DFT results

| formula | space group | theory | remark | result |
|---|---|---|---|---|
| monoclinic CuBe2AlS4 | Pc, No. 7 | DFT (PBE) | - | formation energy -0.9 eV per atom |
| trigonal Sc3Cr2O3Cl9 | P-3, No. 147 | r2SCAN+rVV10 | the magnetic order is undecided | net magnetic moment 0.4 μB per atom |